Simulation summary

crystal  symmetry  system  method  remark  work function [eV]  experiment
(10-10)-oriented hexagonal Ta<sub>2</sub>ZrN<sub>3</sub> surface  P-62m  4.6 Å thick film  DFT (PBE)  -  4.76  -
(0 0 1)-oriented rocksalt InN surface  Fm-3m  11.8 Å thick film  rSCAN  doubtful  4.47  -
(10-10)-oriented Zr<sub>2</sub>InC MAX phase surface  -  11.5 Å thick film  DFT (PBEsol)  -  3.46  -
1T-TiSe<sub>2</sub>  -  2D sheet, thickness of 3 layers  rev-vdW-DF2  -  5.59  -
MnP-type NiSi  Pnma  (100) surface, 5.1 Å film  r2SCAN+rVV10  -  5.02  NiSi (Pnma): work function 4.82 eV
(0 0 1)-oriented CrB-type BaPb surface  Cmcm  9.6 Å thick film  DFT (PBEsol)  -  2.99  -
TaSnSe4  P2/m  sheet, 1 layer  PBE+D3(BJ)  -  5.30  -
(1 1 0)-oriented monoclinic Ga<sub>2</sub>NAs surface  C2/m  10.2 Å thick film  DFT (PBE)  -  4.36  -